DFT results

r2SCAN gives KGdPdO₃ in C2/m, no. 12 a maximum phonon frequency of 745 1/cm, a frequency of the highest longitudinal optical (LO) mode at the Γ point of 740 1/cm, a mean vibrational frequency of 269 1/cm, a Debye characteristic temperature from the first moment of the phonon spectrum of 516 K, a maximum phonon gap width Δω_max of 68 1/cm and a zero-point energy of 50.0 meV per atom.

r²SCAN+rVV10 gives Sr₂AlGeP in P2₁/m, no. 11 a maximum phonon frequency of 483 1/cm, a frequency of the highest longitudinal optical (LO) mode at the Γ point of 482 1/cm, a mean vibrational frequency of 172 1/cm, a Debye characteristic temperature from the first moment of the phonon spectrum of 329 K, a maximum phonon gap width Δω_max of 123 1/cm and a zero-point energy of 31.9 meV per atom.

r2SCAN gives AgCuSc₂O₄ in P6̄m2, no. 187 a maximum phonon frequency of 746 1/cm, a frequency of the highest longitudinal optical (LO) mode at the Γ point of 746 1/cm, a mean vibrational frequency of 324 1/cm, a Debye characteristic temperature from the first moment of the phonon spectrum of 621 K, a maximum phonon gap width Δω_max of 0 1/cm and a zero-point energy of 60.2 meV per atom.

r2SCAN predicts that weberite-type Na₂Te₂O₇ has a maximum phonon frequency of 850 1/cm, a mean vibrational frequency of 362 1/cm, a Debye characteristic temperature from the first moment of the phonon spectrum of 695 K, a maximum phonon gap width Δω_max of 89 1/cm, a zero-point energy of 67.4 meV per atom and a cv at 298 K of 0.505 J/(g K).

r²SCAN+rVV10 gives Cs2NaSmCl6 in Fm-3m (remark: has imaginary modes) a maximum phonon frequency of 303 1/cm and a frequency of the highest longitudinal optical (LO) mode at the Γ point of 298 1/cm.

r2SCAN predicts that RbZn₄As₂P in P4/mmm, no. 123 (remark: may be too low, without LO-TO splitting) has a maximum phonon frequency of 297 1/cm.

r2SCAN predicts that ScNbPd₂Sn₂ in Pmn2₁, no. 31 has a maximum phonon frequency of 248 1/cm, a frequency of the highest longitudinal optical (LO) mode at the Γ point of 247 1/cm, a mean vibrational frequency of 161 1/cm, a Debye characteristic temperature from the first moment of the phonon spectrum of 310 K, a maximum phonon gap width Δω_max of 0 1/cm and a zero-point energy of 30.0 meV per atom.

r²SCAN+rVV10 gives PtSnS4 in P2/m a maximum phonon frequency of 351 1/cm, a frequency of the highest longitudinal optical (LO) mode at the Γ point of 346 1/cm, a mean vibrational frequency of 236 1/cm, a Debye characteristic temperature from the first moment of the phonon spectrum of 452 K, a maximum phonon gap width Δω_max of 29 1/cm and a zero-point energy of 43.8 meV per atom.